Q: What does r2SCAN give for m-ZrO2?
A: The root mean square displacement (RMSD) of Zr along the crystallographic a axis at 298 K is 0.055 angstrom, the rms displacement u_rms of Zr along [010] at T = 298 K is 0.053 angstrom, the square root of the c-axis mean-square displacement (MSD) of Zr at 298 K is 0.055 angstrom, the root mean square displacement (RMSD) of O along the crystallographic a axis at 298 K is 0.071 angstrom, the rms displacement u_rms of O along [010] at T = 298 K is 0.075 angstrom and the square root of the c-axis mean-square displacement (MSD) of O at 298 K is 0.074 angstrom.

Task: estimate the r2SCAN result for AlTi3C2 MAX phase.
Answer: square root of the c-axis mean-square displacement (MSD) of Ti at 298 K 0.052 angstrom, Ti RMS displacement ⊥ c at 298 K 0.052 angstrom, square root of the c-axis mean-square displacement (MSD) of Al at 298 K 0.064 angstrom, Al RMS displacement ⊥ c at 298 K 0.096 angstrom, square root of the c-axis mean-square displacement (MSD) of C at 298 K 0.063 angstrom and C RMS displacement ⊥ c at 298 K 0.057 angstrom

Q: What does r2SCAN give for rhombohedral LiO8 in R-3m?
A: The square root of the c-axis mean-square displacement (MSD) of Li at 298 K is 0.138 angstrom, the Li RMS displacement ⊥ c at 298 K is 0.185 angstrom, the square root of the c-axis mean-square displacement (MSD) of O at 298 K is 0.145 angstrom and the O RMS displacement ⊥ c at 298 K is 0.195 angstrom.

Q: What does r2SCAN give for tetragonal zirconium nickel phosphide (ZrNiP2) in P4/nmm?
A: The square root of the c-axis mean-square displacement (MSD) of Zr at 298 K is 0.063 angstrom, the Zr RMS displacement ⊥ c at 298 K is 0.066 angstrom, the square root of the c-axis mean-square displacement (MSD) of Ni at 298 K is 0.083 angstrom, the Ni RMS displacement ⊥ c at 298 K is 0.067 angstrom, the square root of the c-axis mean-square displacement (MSD) of P at 298 K is 0.067 angstrom and the P RMS displacement ⊥ c at 298 K is 0.073 angstrom.

Task: estimate the r²SCAN+rVV10 result for monoclinic strontium lead iodide (Sr4PbI4) in C2/m.
Answer: root mean square displacement (RMSD) of Sr along the crystallographic a axis at 298 K 0.145 angstrom, rms displacement u_rms of Sr along [010] at T = 298 K 0.132 angstrom, square root of the c-axis mean-square displacement (MSD) of Sr at 298 K 0.140 angstrom, root mean square displacement (RMSD) of Pb along the crystallographic a axis at 298 K 0.135 angstrom, rms displacement u_rms of Pb along [010] at T = 298 K 0.115 angstrom and square root of the c-axis mean-square displacement (MSD) of Pb at 298 K 0.126 angstrom

Q: What does r2SCAN give for orthorhombic titanium boride (Ti5B6) in Cmmm?
A: The root mean square displacement (RMSD) of Ti along the crystallographic a axis at 298 K is 0.050 angstrom, the rms displacement u_rms of Ti along [010] at T = 298 K is 0.048 angstrom, the square root of the c-axis mean-square displacement (MSD) of Ti at 298 K is 0.049 angstrom, the root mean square displacement (RMSD) of B along the crystallographic a axis at 298 K is 0.056 angstrom, the rms displacement u_rms of B along [010] at T = 298 K is 0.062 angstrom and the square root of the c-axis mean-square displacement (MSD) of B at 298 K is 0.062 angstrom.

Q: What does r2SCAN give for suolunite (Ca2Si2O5(OH)2·H2O) in Fdd2?
A: The root mean square displacement (RMSD) of Ca along the crystallographic a axis at 298 K is 0.084 angstrom, the rms displacement u_rms of Ca along [010] at T = 298 K is 0.085 angstrom, the square root of the c-axis mean-square displacement (MSD) of Ca at 298 K is 0.089 angstrom, the root mean square displacement (RMSD) of H along the crystallographic a axis at 298 K is 0.160 angstrom, the rms displacement u_rms of H along [010] at T = 298 K is 0.149 angstrom and the square root of the c-axis mean-square displacement (MSD) of H at 298 K is 0.140 angstrom.

Task: estimate the r2SCAN result for hexagonal CuHo3GeS7 in P63.
Answer: square root of the c-axis mean-square displacement (MSD) of Ho at 298 K 0.100 angstrom, Ho RMS displacement ⊥ c at 298 K 0.086 angstrom, square root of the c-axis mean-square displacement (MSD) of Cu at 298 K 0.144 angstrom, Cu RMS displacement ⊥ c at 298 K 0.090 angstrom, square root of the c-axis mean-square displacement (MSD) of Ge at 298 K 0.074 angstrom and Ge RMS displacement ⊥ c at 298 K 0.084 angstrom

Task: estimate the r2SCAN result for Ruddlesden-Popper Al2La2SrO7 in I4/mmm.
Answer: square root of the c-axis mean-square displacement (MSD) of O at 298 K 0.081 angstrom and O RMS displacement ⊥ c at 298 K 0.076 angstrom

Task: estimate the r2SCAN result for Ba2Cu2ZrS5 in C2/m.
Answer: root mean square displacement (RMSD) of Zr along the crystallographic a axis at 298 K 0.099 angstrom, rms displacement u_rms of Zr along [010] at T = 298 K 0.097 angstrom, square root of the c-axis mean-square displacement (MSD) of Zr at 298 K 0.092 angstrom, root mean square displacement (RMSD) of S along the crystallographic a axis at 298 K 0.094 angstrom, rms displacement u_rms of S along [010] at T = 298 K 0.091 angstrom and square root of the c-axis mean-square displacement (MSD) of S at 298 K 0.093 angstrom

Task: estimate the r2SCAN result for KEuPdO3 in C2/m.
Answer: root mean square displacement (RMSD) of K along the crystallographic a axis at 298 K 0.102 angstrom, rms displacement u_rms of K along [010] at T = 298 K 0.125 angstrom, square root of the c-axis mean-square displacement (MSD) of K at 298 K 0.106 angstrom, root mean square displacement (RMSD) of Eu along the crystallographic a axis at 298 K 0.064 angstrom, rms displacement u_rms of Eu along [010] at T = 298 K 0.072 angstrom and square root of the c-axis mean-square displacement (MSD) of Eu at 298 K 0.091 angstrom

Task: estimate the r2SCAN result for orthorhombic sodium cadmium aluminum fluoride (NaCdAlF6) in Pnma.
Answer: root mean square displacement (RMSD) of Na along the crystallographic a axis at 298 K 0.136 angstrom, rms displacement u_rms of Na along [010] at T = 298 K 0.128 angstrom, square root of the c-axis mean-square displacement (MSD) of Na at 298 K 0.124 angstrom, root mean square displacement (RMSD) of Cd along the crystallographic a axis at 298 K 0.092 angstrom, rms displacement u_rms of Cd along [010] at T = 298 K 0.083 angstrom and square root of the c-axis mean-square displacement (MSD) of Cd at 298 K 0.105 angstrom

Task: estimate the r2SCAN result for orthorhombic Sn2OCN2 in Pccn.
Answer: root mean square displacement (RMSD) of Sn along the crystallographic a axis at 298 K 0.119 angstrom, rms displacement u_rms of Sn along [010] at T = 298 K 0.118 angstrom, square root of the c-axis mean-square displacement (MSD) of Sn at 298 K 0.124 angstrom, root mean square displacement (RMSD) of C along the crystallographic a axis at 298 K 0.134 angstrom, rms displacement u_rms of C along [010] at T = 298 K 0.104 angstrom and square root of the c-axis mean-square displacement (MSD) of C at 298 K 0.109 angstrom

Q: What does r²SCAN+rVV10 give for tetragonal gold iodide (AuI) in P42/ncm?
A: The square root of the c-axis mean-square displacement (MSD) of Au at 298 K is 0.177 angstrom, the Au RMS displacement ⊥ c at 298 K is 0.170 angstrom, the square root of the c-axis mean-square displacement (MSD) of I at 298 K is 0.161 angstrom and the I RMS displacement ⊥ c at 298 K is 0.173 angstrom.

Q: What does r²SCAN+U give for rhombohedral calcium cobalt fluoride (CaCoF6) in R-3?
A: The square root of the c-axis mean-square displacement (MSD) of Ca at 298 K is 0.122 angstrom, the Ca RMS displacement ⊥ c at 298 K is 0.136 angstrom, the square root of the c-axis mean-square displacement (MSD) of Co at 298 K is 0.098 angstrom, the Co RMS displacement ⊥ c at 298 K is 0.113 angstrom, the square root of the c-axis mean-square displacement (MSD) of F at 298 K is 0.156 angstrom and the F RMS displacement ⊥ c at 298 K is 0.157 angstrom.

Task: estimate the r2SCAN result for cryolite (AlNa3F6).
Answer: root mean square displacement (RMSD) of F along the crystallographic a axis at 298 K 0.120 angstrom, rms displacement u_rms of F along [010] at T = 298 K 0.116 angstrom and square root of the c-axis mean-square displacement (MSD) of F at 298 K 0.122 angstrom

Task: estimate the r2SCAN result for Tb2Ni2Al in Immm.
Answer: root mean square displacement (RMSD) of Tb along the crystallographic a axis at 298 K 0.093 angstrom, rms displacement u_rms of Tb along [010] at T = 298 K 0.085 angstrom, square root of the c-axis mean-square displacement (MSD) of Tb at 298 K 0.092 angstrom, root mean square displacement (RMSD) of Ni along the crystallographic a axis at 298 K 0.087 angstrom, rms displacement u_rms of Ni along [010] at T = 298 K 0.104 angstrom and square root of the c-axis mean-square displacement (MSD) of Ni at 298 K 0.103 angstrom

Task: estimate the r2SCAN result for trigonal yttrium copper zinc arsenide (YCuZnAs2) in P3m1.
Answer: square root of the c-axis mean-square displacement (MSD) of As at 298 K 0.086 angstrom and As RMS displacement ⊥ c at 298 K 0.084 angstrom

Task: estimate the r2SCAN result for orthorhombic ruthenium iridium oxide (Ru3IrO8) in Immm.
Answer: root mean square displacement (RMSD) of Ru along the crystallographic a axis at 298 K 0.043 angstrom, rms displacement u_rms of Ru along [010] at T = 298 K 0.049 angstrom, square root of the c-axis mean-square displacement (MSD) of Ru at 298 K 0.048 angstrom, root mean square displacement (RMSD) of Ir along the crystallographic a axis at 298 K 0.041 angstrom, rms displacement u_rms of Ir along [010] at T = 298 K 0.045 angstrom and square root of the c-axis mean-square displacement (MSD) of Ir at 298 K 0.046 angstrom

Q: What does r²SCAN+U give for monoclinic Ni2O5S in C2/m?
A: The root mean square displacement (RMSD) of O along the crystallographic a axis at 298 K is 0.111 angstrom, the rms displacement u_rms of O along [010] at T = 298 K is 0.101 angstrom and the square root of the c-axis mean-square displacement (MSD) of O at 298 K is 0.118 angstrom.

Q: What does r²SCAN+U give for monoclinic Cs2Mn(SO4)2·6H2O in P21/c?
A: The root mean square displacement (RMSD) of O along the crystallographic a axis at 298 K is 0.172 angstrom, the rms displacement u_rms of O along [010] at T = 298 K is 0.169 angstrom and the square root of the c-axis mean-square displacement (MSD) of O at 298 K is 0.165 angstrom.

Q: What does r²SCAN+rVV10 give for orthorhombic ScSbTe3 in Pnma?
A: The root mean square displacement (RMSD) of Te along the crystallographic a axis at 298 K is 0.136 angstrom, the rms displacement u_rms of Te along [010] at T = 298 K is 0.105 angstrom and the square root of the c-axis mean-square displacement (MSD) of Te at 298 K is 0.124 angstrom.

Q: What does r2SCAN give for trigonal Au7P10I in P-31m?
A: The square root of the c-axis mean-square displacement (MSD) of Au at 298 K is 0.096 angstrom, the Au RMS displacement ⊥ c at 298 K is 0.121 angstrom, the square root of the c-axis mean-square displacement (MSD) of P at 298 K is 0.078 angstrom, the P RMS displacement ⊥ c at 298 K is 0.079 angstrom, the square root of the c-axis mean-square displacement (MSD) of I at 298 K is 0.095 angstrom and the I RMS displacement ⊥ c at 298 K is 0.177 angstrom.

Q: What does r2SCAN give for hexagonal Ca2Li2Si2O7 in P6122?
A: The square root of the c-axis mean-square displacement (MSD) of O at 298 K is 0.090 angstrom and the O RMS displacement ⊥ c at 298 K is 0.089 angstrom.